Crystal & Space group & System & Functional & Remark & Result \\
\hline
Be1 Ge2 Mg1 Sb4 & I$\bar{4}$ & - & revTPSS & doubtful: it includes the strain energy of another functional's geometry & E$_f$ 0.04 eV/atom \\
N3 Nb1 Ta1 V1 & Cm & - & PET-OMAD-S (machine-learned potential) & - & softest optical mode frequency at q = 0 (negative if unstable) 199.0 1/cm \\
La1 Rb1 Se2 & R$\bar{3}$m & - & PBEsol & - & hole eff. mass (directional harmonic avg.) 0.601 mₑ \\
Pt1 Ta2 V1 & P4/mmm & - & OFR2 & - & E$_f$ -0.33 eV/atom \\
Al2 Sc3 Zn1 & P4/mmm & (110)-plane biaxial strain: +1.5% & LDA & - & DOS within ~0.2 eV of E$_F$ 0.603 states/eV per atom; E$_{strain}$ 4.984 meV/atom; mean in-plane normal stress in the tension-positive convention 2.847 GPa \\
S4 Te2 Zr3 & P$\bar{3}$m1 & (0001)-plane biaxial strain: -1% & LDA & - & V/N 23.0 Å3/atom \\
TiMo2 & Cmcm & - & HSE06 & - & softest optical mode frequency at q = 0 (negative if unstable) 164.3 1/cm \\
Hf1 N4 Ru3 & Pm$\bar{3}$m & - & PBEsol+SOC & - & DOS within ~0.2 eV of E$_F$ 0.903 states/eV per atom; largest atomic spin magnetic moment 0.680 Bohr magnetons; largest orbital moment magnitude on any atom 0.045 Bohr magnetons \\
In1 Ni3 & P6$_3$/mmc & under biaxial strain of +4.5% in the (11$\bar{2}$0) plane, other dimensions fixed & PBEsol & - & softest optical mode frequency at q = 0 (negative if unstable) 79.09 1/cm \\
Ga2 Se2 Te1 & I4$_1$md & under biaxial strain of +4.5% in the (100) plane, other dimensions fixed & PBEsol & - & low-frequency dielectric constant 9.7 \\
Ge1 Sn1 & P$\bar{3}$m1 & - & HSE06 & - & V/N 29.0 Å3/atom \\
Ag1 As2 Ba2 Li1 & P$\bar{6}$m2 & - & LDA & - & m$_e$* 0.35 mₑ \\